Calculated properties

cubic PtAl₂ (No. 225), C interstitial migration, at the highest saddle for diffusion in three dimensions, C next to 2 Al and 2 Pt / r2SCAN / Bader charge of C: -1.70 e / Bader volume of C: 15.0 Å³
pristine ruthenium (0001) substrate, C atom (in C14H16Ru; bonded to 2 C and Ru, and to 2 Ru of the surface) of reacted Ru(EtCp)2 (split into C14H16Ru (on Ru) and 2 × H (on Ru)), coverage 0.99 per nm² / r2SCAN on r2SCAN+rVV10 geometries (remark: other products may be lower) / Bader charge of C (ground state): -0.23 e / Bader charge of C (with the core hole, counting its charge): -1.09 e / adsorbate's gain of Bader electrons with the core hole (which overstates the charge transfer): 0.84
OH-terminated α-cristobalite SiO₂(101) bearing 4.9 single Si–OH groups per square nanometer, C atom (in C12H15HfO; bonded to 3 H and C; one of 2 alike) of the adsorbed product of the step O-Hf(MeCp)2(OMe)* + H2O → O-Hf(MeCp)2(OH)* + MeOH (earlier: Hf(MeCp)2Me(OMe) binds at O-H and loses Me as CH4), coverage 0.61 per nm² / r2SCAN on r2SCAN+rVV10 geometries (remark: the product may have lower forms) / Bader charge of C (ground state): 0.05 e / Bader charge of C (with the core hole, counting its charge): -1.12 e / adsorbate's gain of Bader electrons with the core hole (which overstates the charge transfer): 0.07 / range of the initial-state C 1s shifts over the like atoms (highest less lowest): 0.35 eV
clean α-Al₂O₃(0001) surface, C atom (in C3H9OSi; bonded to 3 H and Si; one of 2 alike) of reacted SiMe3(OMe) (split into C3H9OSi (on Al and O) and CH3 (on Al)), coverage 0.73 per nm² / r2SCAN on r2SCAN+rVV10 geometries (remark: other products may be lower) / Bader charge of C (ground state): -0.79 e / Bader charge of C (with the core hole, counting its charge): -1.43 e / adsorbate's gain of Bader electrons with the core hole (which overstates the charge transfer): 0.10 / range of the initial-state C 1s shifts over the like atoms (highest less lowest): 0.06 eV
gaseous isobutene, C atom (bonded to 2 H and C), isolated molecule / r2SCAN on r2SCAN+rVV10 geometries / Bader charge of C (ground state): 0.12 e / Bader charge of C (with the core hole, counting its charge): -1.22 e
4H-SiC, complex formed by an O substitutional on C and a C-on-Si antisite (O_C–C_Si), 4H polytype, charge 0, on the Si site with 4 C at 1.88 to 1.89 Å and the C site with 4 Si at 1.88 to 1.90 Å, atom: C with 3 C at 1.60 to 1.61 Å, part of the defect / r2SCAN / Bader charge of C (ground state): -0.28 e
amorphous InGaZnO4 with 6.9 OH per nm², C atom (bonded to H, 2 C and Hf; one of 5 alike) of intact adsorbed HfCp(NMe2)3, coverage 0.86 per nm² / r2SCAN on r2SCAN+rVV10 geometries (remark: one small patch, and a learned potential made the glass; the surface is metastable, as it has a lower form) / Bader charge of C (ground state): -0.25 e / Bader charge of C (with the core hole, counting its charge): -1.28 e / adsorbate's gain of Bader electrons with the core hole (which overstates the charge transfer): 0.10 / range of the initial-state C 1s shifts over the like atoms (highest less lowest): 0.20 eV
β-Si3N4(0001) with 6.0 NH2 and 6.0 NH per nm², C atom (in C4H10AlO; bonded to 3 H and C; one of 2 alike) of the adsorbed product of the step N-H* + AlMe2(OiPr) → N-AlMe(OiPr)* + CH4, coverage 0.67 per nm² / r2SCAN on r2SCAN+rVV10 geometries (remark: the product may have lower forms) / Bader charge of C (ground state): -0.05 e / Bader charge of C (with the core hole, counting its charge): -1.12 e / adsorbate's gain of Bader electrons with the core hole (which overstates the charge transfer): 0.10 / range of the initial-state C 1s shifts over the like atoms (highest less lowest): 0.06 eV
bare Si(100), with buckled dimers (p(2×2)), C atom (in C4H10AlO; bonded to H, O and 2 C) of reacted AlMe2(OiPr) (split into C4H10AlO (on Si) and CH3 (on Si)), coverage 0.85 per nm² / r2SCAN on r2SCAN+rVV10 geometries (remark: other products may be lower; less sure, as electrons probably drifted into a level that the hole pulls down) / Bader charge of C (with the core hole, counting its charge): -0.64 e / adsorbate's gain of Bader electrons with the core hole (which overstates the charge transfer): 0.28
hydroxylated monoclinic HfO₂(1̄11) surface (2.3 terminal OH/nm², 2.3 bridging OH/nm²), C atom (in C5H6HfO; bonded to H, 2 C and Hf; one of 5 alike) of the adsorbed product of the step (O)2Hf(C5H5)(NMe2)* + H2O → (O)2Hf(C5H5)(OH)* + HNMe2 (earlier: HfCp(NMe2)3 binds at O-H and loses NMe2 as HNMe2, then the grafted group loses NMe2 as HNMe2 to another O-H), coverage 0.76 per nm² / r2SCAN on r2SCAN+rVV10 geometries (remark: the product may have lower forms) / Bader charge of C (ground state): -0.17 e / Bader charge of C (with the core hole, counting its charge): -1.26 e / adsorbate's gain of Bader electrons with the core hole (which overstates the charge transfer): 0.20 / range of the initial-state C 1s shifts over the like atoms (highest less lowest): 0.05 eV
pristine copper (111) substrate, C atom (bonded to 3 H and Si; one of 3 alike) of intact adsorbed SiMe3(OMe), coverage 1.14 per nm² / r2SCAN on r2SCAN+rVV10 geometries (remark: the hole is probably overscreened in this small cell) / Bader charge of C (with the core hole, counting its charge): -1.46 e / adsorbate's gain of Bader electrons with the core hole (which overstates the charge transfer): 0.31
pristine molybdenum (110) substrate, C atom (bonded to 2 O and C, and to Mo of the surface) of intact adsorbed tBuCOOH, coverage 0.89 per nm² / r2SCAN on r2SCAN+rVV10 geometries / Bader charge of C (ground state): 0.63 e / Bader charge of C (with the core hole, counting its charge): -0.11 e / adsorbate's gain of Bader electrons with the core hole (which overstates the charge transfer): 0.70
pristine cobalt (0001) substrate, C atom (bonded to 3 H and C) of intact adsorbed EtSH, coverage 1.19 per nm² / r2SCAN on r2SCAN+rVV10 geometries (remark: at best metastable, as a reacted form is lower) / Bader charge of C (ground state): 0.04 e
gaseous toluene, C atom (bonded to H and 2 C; the highest in binding energy of 3 such; one of 2 alike), isolated molecule / r2SCAN on r2SCAN+rVV10 geometries / Bader charge of C (ground state): 0.00 e / Bader charge of C (with the core hole, counting its charge): -1.21 e
clean TiN(100), C atom (bonded to 2 H, C and Al; one of 2 alike) of intact adsorbed AlEt3, coverage 0.86 per nm² / r2SCAN on r2SCAN+rVV10 geometries (remark: the hole is probably overscreened in this small cell) / Bader charge of C (with the core hole, counting its charge): -1.31 e / adsorbate's gain of Bader electrons with the core hole (which overstates the charge transfer): 0.38
hydroxylated (001) surface of anatase TiO₂ with 4.7 terminal OH groups per nm², C atom (in C2H6In; bonded to 3 H and In; one of 2 alike) of the adsorbed product of the step O-H* + InMe3 → O-InMe2* + CH4, coverage 0.78 per nm² / r2SCAN on r2SCAN+rVV10 geometries (remark: the real surface's full reconstruction is left out; the product may have lower forms) / Bader charge of C (ground state): -0.26 e / Bader charge of C (with the core hole, counting its charge): -1.21 e / adsorbate's gain of Bader electrons with the core hole (which overstates the charge transfer): 0.13
bare Rh(111), C atom (in C2H5Zn; bonded to 2 H, C and Zn) of reacted ZnEt2 (split into C2H5Zn (on Rh) and C2H5 (on Rh)), coverage 1.01 per nm² / r2SCAN on r2SCAN+rVV10 geometries (remark: other products may be lower) / Bader charge of C (ground state): -0.29 e
clean RuAl(110), C atom (bonded to H, O and 2 C) of intact adsorbed iPrOH, coverage 1.00 per nm² / r2SCAN on r2SCAN+rVV10 geometries / Bader charge of C (ground state): 0.45 e / Bader charge of C (with the core hole, counting its charge): -0.61 e / adsorbate's gain of Bader electrons with the core hole (which overstates the charge transfer): 0.39
clean NiAl(110), C atom (bonded to 2 H and 2 C; one of 2 alike) of intact adsorbed BuSH, coverage 1.08 per nm² / r2SCAN on r2SCAN+rVV10 geometries (remark: the hole is probably overscreened in this small cell) / Bader charge of C (with the core hole, counting its charge): -1.07 e / adsorbate's gain of Bader electrons with the core hole (which overstates the charge transfer): 0.37
clean NiSi(010) surface (indexed in Pnma with b as the shortest axis), C atom (bonded to H and 2 C, and to Ni of the surface; one of 2 alike) of intact adsorbed benzene, coverage 0.89 per nm² / r2SCAN on r2SCAN+rVV10 geometries (remark: the thin slab distorts; the surface is metastable, as it has a lower form) / Bader charge of C (ground state): -0.12 e / Bader charge of C (with the core hole, counting its charge): -1.22 e / adsorbate's gain of Bader electrons with the core hole (which overstates the charge transfer): 0.78
pristine tungsten (110) substrate, C atom (in C2H5O; bonded to 2 H, O and C) of reacted Si(OEt)4 (split into C6H15O3Si (on W) and C2H5O (on W)), coverage 0.88 per nm² / r2SCAN on r2SCAN+rVV10 geometries (remark: other products may be lower) / Bader charge of C (ground state): 0.53 e / Bader charge of C (with the core hole, counting its charge): -0.55 e / adsorbate's gain of Bader electrons with the core hole (which overstates the charge transfer): 0.54
gaseous tetrakis(diethylamido)zirconium (Zr(NEt2)4), C atom (bonded to 3 H and C; one of 8 alike), isolated molecule / r2SCAN on r2SCAN+rVV10 geometries / Bader charge of C (ground state): 0.06 e / Bader charge of C (with the core hole, counting its charge): -1.06 e / range of the initial-state C 1s shifts over the like atoms (highest less lowest): 0.23 eV